DFT results

formula  system  theory  remark  Cl-Ga distance in the product between the atoms that were meant to bond [Å]
F-terminated β-Ga2O3(010) (11.6 F/nm²)  ligand transfer F* + SiCl2(CH3)2 → Cl* + SiFCl(CH3)2, which hands Cl to a top Ga atom (originally bonded to 3 F and 2 O), in-plane supercell area: 1.37 nm2  r2SCAN+rVV10  the ligand ends on another atom; the surface is metastable, as it has a lower form  3.57